GW (G0W0@r2SCAN) predicts that CoNbO4 (#12) (start: r²SCAN) has a calculated band gap of 1.82 eV.
r2SCAN+rVV10 predicts that Ir2SbSn (#187) has a calculated band gap of 0.00 eV.